## Ge7Si5 (space group P3m1), +1.5% biaxial strain in the (10-10) plane
DFT-r2SCAN results
unit-cell edge length c: 19.73 Å
crystal density: 4.066 g/cm3
⟨dNN⟩: 2.410 Å
minimum first-shell distance around Si: 2.390 Å
distance from Si to its farthest first-shell neighbor: 2.453 Å
strain perpendicular to the (10-10) plane: -0.560 %

## MoSeTe, sheet
HSE06@PBE results
theoretical band gap Eg: 1.59 eV

## Sn3Ge5Si4 (space group P3m1)
PET-MAD-S 1.6 (machine-learned potential) results
lowest optical phonon frequency at Γ (imaginary shown as negative): 33.64 cm-1

## Na2ZrWS4 (space group P-6m2)
PET-OMAD-S (machine-learned potential) results
C44: 32.71 GPa
Poisson's ratio (Voigt–Reuss–Hill average): 0.275
polycrystalline longitudinal sound velocity: 4.744 km/s
transverse acoustic velocity vT in polycrystalline form: 2.644 km/s
Debye temperature (elastic): 333.6 K

## Al7N2P3As2 (space group Imm2)
PW91 results
electron band mass: 0.19 m_e

## InBPAs (space group Pmm2)
PET-MAD-S 1.6 (machine-learned potential) results
K0: 90 GPa

## Na4HgAs2 (space group R-3m)
WC results
K0: 23 GPa

## La2O2Te (space group I4/mmm), biaxial ε∥ = +2%, (001) plane
GW (G₀W₀@PBEsol) results
theoretical band gap Eg: 3.11 eV